First-principles data

r2SCAN+D3(BJ) run on CdSnSi2O6 in C2/c (remark: doubtful: it includes the strain energy of another functional's geometry) finished: ΔHf = -2.4 eV/atom
GGA-PBE run on AgO in P4_2/mmc (remark: doubtful: it includes the strain energy of another functional's geometry) finished: ΔHf = -0.1 eV/atom; vs expt.: Ag2O2 (P21/c): formation enthalpy -24.3 kJ/mol (single crystal, 298 K)
GGA-PBE run on ScGa2Al3N6 in C2/m finished: ΔHf = -0.9 eV/atom
PBE+D3(BJ) run on HfTe2 in P-3m1 finished: ΔHf = -0.8 eV/atom
PET-MAD-S 1.6 (machine-learned potential) run on AgNa3F4 in Pm-3m finished: ΔHf = -2.5 eV/atom
DFT-LDA run on ordered Al0.5Ga0.5P in P3m1 (remark: doubtful: it includes the strain energy of another functional's geometry) finished: ΔHf = -0.5 eV/atom
PET-MAD-S 1.6+D3(BJ) (machine-learned potential) run on MoSTe in P-3m1, sheet, 1 layer finished: ΔHf = -0.5 eV/atom
GGA-PBEsol run on PdNiGe in P-62m finished: ΔHf = -0.4 eV/atom